DFT results

Zr4Se4TeS3, free-standing 2D crystal | MACE-MPA-0 (machine-learned potential) (remark: doubtful: the cell and its end members may not have kept one structure) | mixing energy relative to isostructural ZrSeTe and ZrSeS sheets 7.789 meV per atom
Zr2Se2TeS, free-standing 2D crystal | r²SCAN (remark: doubtful: it includes the strain energy of another functional's geometry) | mixing energy relative to isostructural ZrSeTe and ZrSeS sheets 3.846 meV per atom